DFT (PBEsol) gives perovskite BaTiO3 with 1 Zn_Ti and 2 Ta_Ti substitutions in 8 formula units (lowest arrangement found, stress-free, space group Cm) (remark: not checked against measurements) a softest optical mode frequency at Γ (40 atoms per cell, LO-TO splitting not included) of 85 cm-1 and a max. optical phonon freq. at Γ (40-atom cell, no NAC) of 804 cm-1. DFT (PBEsol) gives Y-substituted anatase TiO2 with 2 Y on the Ti sublattice and 1 vacancy on the O sublattice per 24 f.u. (lowest arrangement found, stress-free, space group Pm) (remark: not checked against measurements) a softest optical mode frequency at Γ (71 atoms per cell, LO-TO splitting not included) of 50 cm-1 and a max. optical phonon freq. at Γ (71-atom cell, no NAC) of 919 cm-1.